Computed values

According to HSE06, Sc2MnRh3 (Cmmm) (remark: doubtful: it includes the strain energy of another functional's geometry) has a heat of formation of -1.1 eV atom⁻¹.
At the SCAN level, Li3BiO4 (I-43m) (remark: doubtful: it includes the strain energy of another functional's geometry) shows a heat of formation of -1.7 eV atom⁻¹.
According to N12, Bi₃SbSe₆ (P2₁/m) (remark: doubtful: it includes the strain energy of another functional's geometry) has a heat of formation of -0.3 eV atom⁻¹.
At the PET-OMat-S (machine-learned potential) level, Zn₅Cd₃Hg₂Se₂Te₈ (Pm) shows a heat of formation of -0.4 eV atom⁻¹.
According to SCAN, SrPbHf₂O₆ (Cm) (remark: doubtful: it includes the strain energy of another functional's geometry) has a heat of formation of -3.2 eV atom⁻¹.
At the GGA-PBEsol level, PbGeSi₁₆C₂ (Cm) shows a heat of formation of 0.3 eV atom⁻¹.
According to GGA-PBEsol, TaAu₅ (P6̄2m) has a heat of formation of -0.1 eV atom⁻¹.
According to RPA@r²SCAN, Li₆TaNbO₈ (P1̄) (remark: doubtful: it includes the strain energy of another functional's geometry) has a heat of formation of -2.6 eV atom⁻¹.